Rb2AgF6 (space group I4/mmm) by hybrid DFT (HSE06) => computed smallest direct band-gap energy Eg,dir 2.07 eV
Sr3UO2(TeO3)4 (space group C2/c) by hybrid DFT (HSE06) => computed smallest direct band-gap energy Eg,dir 3.71 eV, bandgap calculated with spin–orbit coupling (SOC) 3.55 eV, computed spin-orbit-corrected direct band-gap energy 3.55 eV
FrAcO2 (space group P63/mmc) by hybrid DFT (HSE06) => computed smallest direct band-gap energy Eg,dir 4.06 eV, bandgap calculated with spin–orbit coupling (SOC) 3.43 eV, computed spin-orbit-corrected direct band-gap energy 3.83 eV
Ca3Ga2P4 (space group C2/c) by hybrid DFT (HSE06) => computed smallest direct band-gap energy Eg,dir 1.79 eV, bandgap calculated with spin–orbit coupling (SOC) 1.67 eV
NaGaSiF6 (space group P312) by hybrid DFT (HSE06) => computed smallest direct band-gap energy Eg,dir 6.31 eV, bandgap calculated with spin–orbit coupling (SOC) 6.16 eV
Tl2MgU2Se6 (space group C2/m) by hybrid DFT (HSE06) => computed smallest direct band-gap energy Eg,dir 2.03 eV
strontium iodate (space group P-1) by hybrid DFT (HSE06) => computed smallest direct band-gap energy Eg,dir 5.11 eV, bandgap calculated with spin–orbit coupling (SOC) 4.95 eV, computed spin-orbit-corrected direct band-gap energy 5.05 eV
V2OF5 (space group C2) by r2SCAN+U => computed smallest direct band-gap energy Eg,dir 1.42 eV